DFT results

* Ge₂InSbTe₅ (P3m1), neutral oxygen at an interstitial site (Oᵢ), 36-atom cell: PBE density of states N(E) averaged over approximately E_F ± 0.4 eV 0.339 states/eV per atom
* tungsten disulfide (P6₃/mmc), isolated sheet, 1 layer: SevenNet-l3i5+D3(BJ) (machine-learned potential) cleavage energy E_cl 0.5 J/m²
* (001)-oriented AsGaTa surface (C2), 18.0 Å film: PBEsol density of states N(E) averaged over approximately E_F ± 0.2 eV 0.512 states/eV per atom
* O1-cobalt dioxide: LDA magnetic moment 0.2 μB per atom
* ordered GaTe₀.₅Se₀.₅ (P3m1), isolated sheet, 4 layers: HSE06@PBE electron affinity χ 3.8 eV
* tetragonal zirconia, neutral zirconium vacancy (V_Zr), 24-atom cell: PBE net magnetic moment of the simulation cell (spin only) 4 μB, maximum spin magnetic moment on a single atom 0.659 μB
* aluminum niobate (Pbcn), aluminum-site mercury (Hg_Al), 1 in 8: r2SCAN+rVV10 calculated largest E_g near the Fermi energy 2.428 eV, calculated highest occupied to lowest unoccupied eigenvalue gap 0.000 eV
* (110)-oriented silica surface (C222₁), 13.2 Å film: r²SCAN surface energy per unit area 2.0 J/m²; vs observed: SiO2 (amorphous): mean surface energy 0.26 J/m² (296 K, total surface energy, anhydrous, heat of solution)
* wurtzite AlN (P63mc), (11-20) surface, 6.3 Å film: PBEsol (remark: doubtful: it includes the strain energy of another functional's geometry) surface energy per unit area 2.4 J/m²
* indium, thin (111)-oriented layer, about 9 Å thick: PBEsol (remark: doubtful) density of states N(E) averaged over approximately E_F ± 0.2 eV 0.383 states/eV per atom
* AuCu3-type ScIn3 (Pm-3m), (111) surface, 12.9 Å film: PW91 density of states N(E) averaged over approximately E_F ± 0.2 eV 0.546 states/eV per atom
* full-Heusler NbFe2Al (Fm-3m), (110) surface, 8.4 Å film: r²SCAN (remark: doubtful: it includes the strain energy of another functional's geometry) surface energy per unit area 3.0 J/m²
* SrAg4As2 (R-3m), (10-11) surface, 11.8 Å film: PET-MAD-S 1.6 (machine-learned potential) surface energy per unit area 1.0 J/m²
* PdSeTe (P3m1): PET-OMAD-S (machine-learned potential) cell volume per atom 21 Å³/atom
* BN (Fmm2), sheet, 3 layers: r²SCAN electron affinity χ 1.6 eV; vs observed: BN (cubic, F-43m): electron affinity -0.3 eV
* Sb4SeTe5 (P2/m), P substituting for Se, 1 in 4: r2SCAN+D3(BJ) lattice parameter along the a axis 7.322 Å, lattice parameter b 4.205 Å, lattice parameter c 10.46 Å, average bond length at the dopant site (6 nearest neighbors) 2.893 Å, ΔV_atom/V_atom -2.009 %
* Cl₉Cs₃P₂ (P3̄m1): PBEsol cell volume per atom 29 Å³/atom
* (100)-oriented tetragonal yttrium oxyfluoride surface, 7.6 Å film: LDA electron affinity χ 1.7 eV
* alpha-SnS (Pnma), (010) surface, 6.0 Å film: HSE06@PBE calculated band-gap energy 1.4 eV; vs observed: bulk SnS (herzenbergite, Pnma): band gap 1.1 eV (indirect)
* Ga3AsSb2 (P3m1), Te substituting for Sb (site 1 of 2), 1 in 8: PET-OMAD-S (machine-learned potential) ΔE_sub -0.2 eV
* NbAs (I41md), Zr substituting for Nb, 25% Zr: PW91 calculated highest occupied to lowest unoccupied eigenvalue gap 0.000 eV
* Al₃Ru₂ (I4/mmm): r²SCAN density of states N(E) averaged over approximately E_F ± 0.4 eV 0.276 states/eV per atom
* (100)-oriented Ge₂LaNi₂ surface (I4/mmm), 4.2 Å film: PW91 (remark: doubtful: it includes the strain energy of another functional's geometry) surface energy per unit area 1.3 J/m²
* INaO₃ (P2₁3): PBEsol (remark: doubtful) hole effective mass m_h* harmonically averaged over directions 3.010 m_e
* Mg₂O₆SiTi (R3), neutral titanium vacancy (V_Ti), 40-atom cell, from the pure elements: MACE-MPA-0 (machine-learned potential) defect formation energy 14.4 eV
* (100)-oriented ordered Ga₀.₄Al₀.₆As surface (I4̄m2), 6.1 Å film: PBE electron affinity χ 4.9 eV
* (001)-oriented Zintl phase sodium thallide surface, 3.7 Å film: PBEsol average nearest-neighbor distance 3.172 Å, slab thickness between the outermost nuclei 2.551 Å, closest atom–atom distance 3.024 Å
* Mo4S6TeSe, sheet: HSE06@PBE calculated band-gap energy 2.1 eV
* (010)-oriented TaW surface (Cmmm), 9.2 Å film: MACE-MPA-0 (machine-learned potential) surface energy per unit area 2.8 J/m²
* Si2GeC (P-4m2): r²SCAN (remark: doubtful: it includes the strain energy of another functional's geometry) energy of mixing ΔE_mix (reference states: SiGe and SiC, both in space group F4̄3m) 460.4 meV atom⁻¹
* (100)-oriented HfO₆Sr₂Ti surface (I4/m), 5.7 Å film: PBE surface energy per unit area 0.9 J/m²
* GeSi₅ (P2/m), neutral antisite silicon on the germanium sublattice (Si_Ge), 24-atom cell: PBE calculated largest E_g near the Fermi energy 0.593 eV, calculated highest occupied to lowest unoccupied eigenvalue gap 0.593 eV